Computed values

* GdPtAs in P63/mmc: DFT-r2SCAN Fermi-level density of states 0.19 per eV per atom
* PdAu3 in I4/mmm: DFT-r2SCAN bare Drude plasma energy 7.14 eV, lowest unscreened intraband plasma energy over electric-field directions 7.06 eV, −Re(ε)/Im(ε) at a wavelength of 633 nm 0.43, solar-weighted absorptance of an optically thick sample 33 %, luminous transmittance of a 10 nm thick film 31 %, bandwidth of hyperbolic dispersion 0.00 eV
* MgCo2S4 in Fd-3m: r²SCAN shifted to the HSE06 gap long-wavelength limit of the optical refractive index n∞ 2.92, ε_inf 8.53, refractive index at a wavelength of 589 nm 3.29, photon energy at which the direct absorption coefficient reaches 1 μm⁻¹ 2.63 eV, theoretical E_onset − Eg 0.70 eV, photon energy at which the direct absorption coefficient reaches 10 μm⁻¹ 2.79 eV
* Mg4In2Ga in Cmcm: DFT-r2SCAN Fermi-level density of states 0.38 per eV per atom
* La4AgZn3 in P4/mmm: DFT-r2SCAN elastic shear modulus 23.2 GPa, modulus of elasticity in tension 60.3 GPa, Poisson ratio (ν) 0.30, crystal density 6.67 g/cc, bulk modulus of elasticity 50.5 GPa, elastic anisotropy index Aᵁ 0.89
* LaNiCuGa5 in Imm2: DFT-r2SCAN interband ε2 at 0.5 eV 58, interband ε2 at 0.75 eV 38, interband ε2 at 1 eV 31, interband ε2 at 1.25 eV 26, interband ε2 at 1.5 eV 32, interband ε2 at 2 eV 28
* Sc2Mo4Al3C3 in Cmcm: DFT-r2SCAN n(Sc 3d) per atom summed over filled states 1.8, EF-referenced center of mass of the occupied Sc 3d partial DOS -2.31 eV, n(Mo 4d) per atom summed over filled states 5.2, EF-referenced center of mass of the occupied Mo 4d partial DOS -3.25 eV, n(Al 3p) per atom summed over filled states 2.4, EF-referenced center of mass of the occupied Al 3p partial DOS -3.21 eV
* PtInGe in C2/m: DFT-r2SCAN reflectance at 450 nm 52 %, reflectance at 550 nm 55 %, reflectance at 633 nm 58 %, reflectance at 650 nm 58 %
* Na3NdPm2Te6 in C2/m: r²SCAN+rVV10 hole effective mass along the b axis 0.47 mₑ, hole mass along the a-axis 0.48 mₑ, hole effective mass perpendicular to the ab plane 1.5 mₑ
* CaRh4In6 in I-42m: DFT-r2SCAN CIELAB lightness 79, a* coordinate in CIELAB color space -1, b* 10, colour coordinate C* (CIELAB) 10
* AlNbO4 in Pnc2: DFT-r2SCAN pressure coefficient of the band gap dE_g/dP 3.3 meV/GPa, theoretical V(dE_g/dV) -0.68 eV, theoretical logarithmic volume derivative of the minimum direct bandgap -0.47 eV, bulk modulus of elasticity 206 GPa
* C6H8N10O11 in P-1: r²SCAN+rVV10 formation energy -0.17 eV per atom
* AuTaS2 in P-6m2: DFT-r2SCAN ρλ along the worst axis 104 ×10⁻¹⁶ Ω m²
* Eu2Be2GeO7 in P-421m: DFT-r2SCAN nearest-neighbour bond length d(Be–O) 1.57 Å, nearest-neighbour bond length d(Ge–O) 1.75 Å, nearest-neighbour bond length d(Eu–O) 2.31 Å
* BaGeTe2 in C2/c: r²SCAN+rVV10 nearest-neighbour bond length d(Ge–Te) 2.76 Å, nearest-neighbour bond length d(Ba–Te) 3.42 Å
* V3(PO4)2 in P21/c: r²SCAN+U effective hole mass 26° away from the [101] direction 10 mₑ, effective hole mass 9° away from the [10−1] direction 23 mₑ